## LaFeSe3 [Pm-3m], fixed LaFeS3 cell
SCAN results
magnetic moment per atom: 0.54 μ_B/atom